Computed values

Within transition-state theory on optB88-vdW//r²SCAN+rVV10, HfCl4 adsorbed on a full inhibitor layer of bis(dimethylamino)dimethylsilane (bound by SiMe2(NMe2)2 + H* → SiC4H12N* + C2H7N; 1.4 per nm²) on Cu2O(100) with a bridging OH density of 5.6 nm⁻², as a model of the native oxide on Cu (supercell area of 1.43 nm²) (remark: not checked against measurements; with estimated vibrations) is found to have an activation energy for molecular desorption from the Arrhenius equation at 250 °C of 1.45 eV, a 150 °C rate constant for desorption as the intact molecule, as log10(k/s⁻¹) of 0.3, a 250 °C rate constant for desorption as the intact molecule, as log10(k/s⁻¹) of 3.6 and a 350 °C rate constant for desorption as the intact molecule, as log10(k/s⁻¹) of 5.8. Bis(ethylcyclopentadienyl)ruthenium adsorbed on a full inhibitor layer of butylamine (bound by BuNH2 → C4H10N* + ½ H2; 6.1 per nm²), less one molecule per cell, on bare Cu(111) surface (supercell area of 1.48 nm²) was studied in transition-state theory on rev-vdW-DF2//r²SCAN+rVV10 (remark: not checked against measurements; with estimated vibrations), where its activation energy for molecular desorption from the Arrhenius equation at 250 °C equals 0.56 eV, its 150 °C rate constant for desorption as the intact molecule, as log10(k/s⁻¹) equals 11.6 and its 250 °C rate constant for desorption as the intact molecule, as log10(k/s⁻¹) equals 12.9. Mo(CO)6 adsorbed on a full inhibitor layer of benzenethiol (bound by PhSH + OH* → C6H5S* + H2O; 2.7 per nm²) on amorphous Al2O3 with 7.2 OH per nm² (1.11 nm² cell) was studied in transition-state theory on r²SCAN+rVV10 (remark: not checked against measurements; one patch of a glass that a learned potential made; the slab has a lower form; with estimated vibrations), where its activation energy for molecular desorption from the Arrhenius equation at 250 °C equals 0.76 eV, its log10 of the attempt frequency for molecular desorption in s⁻¹ at 250 °C equals 16.4, its 150 °C rate constant for desorption as the intact molecule, as log10(k/s⁻¹) equals 7.4, its 250 °C rate constant for desorption as the intact molecule, as log10(k/s⁻¹) equals 9.1 and its 350 °C rate constant for desorption as the intact molecule, as log10(k/s⁻¹) equals 10.3. Within transition-state theory on optB88-vdW//r²SCAN+rVV10, bis(acetylacetonato)dicarbonylruthenium adsorbed on a full inhibitor layer of bis(dimethylamino)dimethylsilane (bound by SiMe2(NMe2)2 + H* → SiC4H12N* + C2H7N; 2.1 per nm²), less one molecule per cell, on a-SiO2 (4.1 OH/nm²) (supercell area of 1.45 nm²) (remark: not checked against measurements; one patch of a glass that a learned potential made; the reference layer relaxed to a lower form; the slab has a lower form; with estimated vibrations) is found to have an activation energy for molecular desorption from the Arrhenius equation at 250 °C of 1.42 eV, a 150 °C rate constant for desorption as the intact molecule, as log10(k/s⁻¹) of 1.7, a 250 °C rate constant for desorption as the intact molecule, as log10(k/s⁻¹) of 5.0 and a 350 °C rate constant for desorption as the intact molecule, as log10(k/s⁻¹) of 7.2. Within transition-state theory on HSE06-D3(BJ)//r²SCAN+rVV10, tricarbonyl(2,3-dimethylbutadiene)ruthenium adsorbed on (0001) surface of β-Si3N4 with 6.0 OH and 6.0 NH groups per square nanometre (supercell area of 1.50 nm²) (remark: not checked against measurements; the slab has a lower form) is found to have an activation energy for molecular desorption from the Arrhenius equation at 250 °C of 0.57 eV, a 150 °C rate constant for desorption as the intact molecule, as log10(k/s⁻¹) of 11.5 and a 250 °C rate constant for desorption as the intact molecule, as log10(k/s⁻¹) of 12.8. Within transition-state theory on optB88-vdW//r²SCAN+rVV10, tricarbonyl(2,3-dimethylbutadiene)ruthenium adsorbed on a full inhibitor layer of bis(dimethylamino)dimethylsilane (bound by SiMe2(NMe2)2 → SiC6H17N2* + ½ H2; 1.9 per nm²), less one molecule per cell, on bare Ru(0001) (1.57 nm² cell) (remark: not checked against measurements; with estimated vibrations) is found to have an activation energy for molecular desorption from the Arrhenius equation at 250 °C of 3.03 eV, a 150 °C rate constant for desorption as the intact molecule, as log10(k/s⁻¹) of -16.3, a 250 °C rate constant for desorption as the intact molecule, as log10(k/s⁻¹) of -9.4 and a 350 °C rate constant for desorption as the intact molecule, as log10(k/s⁻¹) of -4.7. H2O adsorbed on a full inhibitor layer of methanesulfonic acid (bound by MeSO3H → CH3SO3* + ½ H2; 6.1 per nm²) on bare W(110) surface (supercell area of 1.48 nm²) was studied in transition-state theory on optB88-vdW//r²SCAN+rVV10 (remark: r2SCAN+rVV10 missed its lab check on layers' densities and losses; includes a rearrangement of the surface), where its activation energy for molecular desorption from the Arrhenius equation at 250 °C equals 1.30 eV, its 150 °C rate constant for desorption as the intact molecule, as log10(k/s⁻¹) equals 1.1, its 250 °C rate constant for desorption as the intact molecule, as log10(k/s⁻¹) equals 4.0, its 350 °C rate constant for desorption as the intact molecule, as log10(k/s⁻¹) equals 6.0 and its 450 °C rate constant for desorption as the intact molecule, as log10(k/s⁻¹) equals 7.5. Within transition-state theory on r²SCAN+rVV10, bis(ethylcyclopentadienyl)ruthenium adsorbed on a full inhibitor layer of benzotriazole (bound by benzotriazole → C6H4N3* + ½ H2; 5.0 per nm²), less one molecule per cell, on bare TiN(100) surface (supercell area of 1.78 nm²) (remark: not checked against measurements; with estimated vibrations) is found to have an activation energy for molecular desorption from the Arrhenius equation at 250 °C of 0.57 eV, a log10 of the attempt frequency for molecular desorption in s⁻¹ at 250 °C of 18.2, a 150 °C rate constant for desorption as the intact molecule, as log10(k/s⁻¹) of 11.5 and a 250 °C rate constant for desorption as the intact molecule, as log10(k/s⁻¹) of 12.8.